PBEsol ΔSCF on HSE06 geometries run on amorphous SiO2 capped with amorphous HfO2, Hf atom (bonded to 6 O at 1.97 to 2.73 Å; 2.1 Å from the defect's centre; 4.8 Å into the amorphous HfO2 from the other interface) at an O vacancy (charge +1; spin moment 1 μB; 5.5 Å into the amorphous HfO2 from the interface) in a stack (remark: atoms' shifts narrowly missed their lab check; one small model of the interface; the mean of any spin-split line; the frozen core made Hf's shifts 21% too large in test molecules) finished: core-level shift (CLS) of Hf 4f from its mean binding energy inside the pristine (defect-free) amorphous HfO2 = -0.47 eV
HSE06 ΔSCF run on amorphous InGaZnO4 capped with amorphous HfO2, Hf atom (bonded to 6 O at 2.01 to 2.16 Å; 4.0 Å from the defect's centre; 4.3 Å into the amorphous HfO2 from the interface) at interstitial O (charge -2; 5.8 Å into the amorphous HfO2 from the interface) in a stack (remark: atoms' shifts narrowly missed their lab check; one small model of the interface; includes a wider rearrangement of the stack; atoms move off their sites; the frozen core made Hf's shifts 21% too large in test molecules) finished: change in the same atom's Hf 4f binding energy on introducing the defect = -0.67 eV
PBEsol ΔSCF on HSE06+D3(BJ) geometries run on monolayer WS2 capped with amorphous HfO2, Hf atom (bonded to 6 O at 1.96 to 2.30 Å; 1.9 Å from the defect's centre; 2.2 Å into the amorphous HfO2 from the interface) at an O vacancy (charge +2; 1.1 Å into the amorphous HfO2 from the interface) in a stack (remark: atoms' shifts narrowly missed their lab check; one small model of the interface; atoms move off their sites; the defect has rebonded away from its first site; the frozen core made Hf's shifts 21% too large in test molecules) finished: change in the same atom's Hf 4f binding energy on introducing the defect = 0.87 eV, contribution of initial-state effects to the hafnium 4f XPS shift compared with the same atom without the defect = 0.89 eV, ΔEB^final(Hf 4f), screening term only, vs. the same atom without the defect = -0.02 eV
PBEsol ΔSCF on HSE06+D3(BJ) geometries run on monolayer MoS2 capped with amorphous HfO2, Hf atom (bonded to 7 O at 2.01 to 2.73 Å; 2.5 Å from the defect's centre; 5.3 Å into the amorphous HfO2 from the interface) at an O vacancy (charge +2; 5.1 Å into the amorphous HfO2 from the interface) in a stack (remark: atoms' shifts narrowly missed their lab check; one small model of the interface; includes a wider rearrangement of the stack; the frozen core made Hf's shifts 21% too large in test molecules) finished: core-level shift (CLS) of Hf 4f from its mean binding energy inside the pristine (defect-free) amorphous HfO2 = 0.48 eV, initial-state component of the Hf 4f binding-energy shift, referenced to the average peak position inside the pristine a-HfO2 = 0.50 eV, final-state relaxation component of the hafnium 4f photoemission shift from the average line inside the amorphous HfO2 before the defect is introduced = -0.02 eV
r²SCAN ΔSCF on HSE06+D3(BJ) geometries run on monolayer WSe2 capped with amorphous HfO2, Hf atom (bonded to 7 O at 2.02 to 2.29 Å; 2.1 Å from the defect's centre; 2.3 Å into the amorphous HfO2 from the interface) at an O dangling bond (backed by one Hf) (charge +1; 0.3 Å into the amorphous HfO2 from the interface) in a stack (remark: atoms' shifts narrowly missed their lab check; one small model of the interface; includes a wider rearrangement of the stack; atoms move off their sites; the frozen core made Hf's shifts 21% too large in test molecules) finished: change in the same atom's Hf 4f binding energy on introducing the defect = 0.76 eV
r²SCAN ΔSCF on HSE06 geometries run on HfO2/SiO2 on a (110)-oriented silicon substrate, Hf atom (bonded to 6 O at 1.98 to 2.28 Å; 3.4 Å from the defect's centre; 3.6 Å into the amorphous HfO2 from the SiO2/HfO2 interface nearest the channel's lower face) at an O vacancy (charge +2; 4.8 Å into the amorphous HfO2 from the SiO2/HfO2 interface nearest the channel's upper face) in a stack (remark: atoms' shifts narrowly missed their lab check; one small model of the interface; includes a wider rearrangement of the stack; a final state kept from drawing electrons into an empty level; the frozen core made Hf's shifts 21% too large in test molecules) finished: core-level shift (CLS) of Hf 4f from its mean binding energy inside the pristine (defect-free) amorphous HfO2 = 0.84 eV
HSE06 ΔSCF run on Si(001) with an overlayer of HfO2, Hf atom (bonded to 7 O at 2.03 to 2.35 Å; 2.8 Å from the defect's centre; 3.1 Å into the amorphous HfO2 from the interface) at an O vacancy with added H (charge +1; 1.7 Å into the amorphous HfO2 from the interface) in a stack (remark: atoms' shifts narrowly missed their lab check; one small model of the interface; atoms move off their sites; the passivant doesn't stay bonded at the defect; the frozen core made Hf's shifts 21% too large in test molecules) finished: change in the same atom's Hf 4f binding energy on introducing the defect = 0.30 eV
HSE06 ΔSCF run on amorphous InGa3Zn2O8 capped with amorphous HfO2, Hf atom (bonded to 6 O at 1.98 to 2.37 Å; 5.6 Å from the defect's centre; 1.3 Å into the amorphous HfO2 from the interface) at an O vacancy with added H (charge +3; 4.2 Å into the amorphous InGa3Zn2O8 from the interface) in a stack (remark: atoms' shifts narrowly missed their lab check; one small model of the interface; includes a wider rearrangement of the stack; atoms move off their sites; the passivant doesn't stay bonded at the defect; the frozen core made Hf's shifts 21% too large in test molecules) finished: change in the same atom's Hf 4f binding energy on introducing the defect = 0.45 eV
HSE06 ΔSCF run on amorphous Al2O3 capped with amorphous HfO2, Hf atom (bonded to 6 O at 2.00 to 2.23 Å; 2.7 Å from the defect's centre; 3.3 Å into the amorphous HfO2 from the interface) at an O vacancy (charge +2; 5.1 Å into the amorphous HfO2 from the interface) in a stack (remark: atoms' shifts narrowly missed their lab check; one small model of the interface; includes a wider rearrangement of the stack; the frozen core made Hf's shifts 21% too large in test molecules) finished: change in the same atom's Hf 4f binding energy on introducing the defect = 0.30 eV
PBEsol ΔSCF on HSE06 geometries run on amorphous In2O3 capped with amorphous HfO2, Hf atom (bonded to 6 O at 2.02 to 2.23 Å; 3.3 Å from the defect's centre; 0.6 Å into the amorphous HfO2 from the interface) at an O vacancy with added N (charge +5; 1.6 Å into the amorphous In2O3 from the interface) in a stack (remark: atoms' shifts narrowly missed their lab check; one small model of the interface; includes a wider rearrangement of the stack; atoms move off their sites; the frozen core made Hf's shifts 21% too large in test molecules) finished: core-level shift (CLS) of Hf 4f from its mean binding energy inside the pristine (defect-free) amorphous HfO2 = 0.44 eV, initial-state component of the Hf 4f binding-energy shift, referenced to the average peak position inside the pristine a-HfO2 = 0.52 eV, final-state relaxation component of the hafnium 4f photoemission shift from the average line inside the amorphous HfO2 before the defect is introduced = -0.08 eV
HSE06 ΔSCF run on Ge(001) with an overlayer of HfO2, Hf atom (bonded to 6 O at 1.95 to 2.40 Å and 1 F at 2.43 Å; bonded to the added F; 2.2 Å into the amorphous HfO2 from the interface) at a Ge dangling bond (backed by three Ge) with added F (charge 0; at the interface) in a stack (remark: atoms' shifts narrowly missed their lab check; one small model of the interface; the frozen core made Hf's shifts 21% too large in test molecules) finished: change in the same atom's Hf 4f binding energy on introducing the defect = 0.16 eV